DFT results

unsupported (001) nanosheet comprising 6 cationic layers of orthorhombic Pca21-ZrO2, polar axis c, 1×2 cell, with 2 × (OH⁻ added on the positive face and H⁺ added on the negative face), doped with 1 Ge for Zr per 53 Å² cell, dopants in the outermost cation layer at the polarization's positive face | one-shot HSE06 on r²SCAN+rVV10 orbitals and geometries (remark: not checked against measurements) | Ge doping energy ΔE with uptake of GeO2 (rutile) and release of ZrO2 (monoclinic) -0.337 eV per Ge
unsupported (100) nanosheet comprising 6 cationic layers of orthorhombic Pca21-Hf0.5Zr0.5O2, polar axis c, Hf and Zr in alternate planes, 1×2 cell, bare, doped with 1 Ge for Hf per 51 Å² cell, dopants in the second cation layer at the face with the lower vacuum level before doping | r²SCAN on r²SCAN+rVV10 geometries (remark: not checked against measurements) | Ge doping energy ΔE with uptake of GeO2 (rutile) and release of HfO2 (monoclinic) -0.112 eV per Ge | vacuum-level step of the doped film minus that of the undoped film (each as the originally higher-level face minus the other) -0.06 eV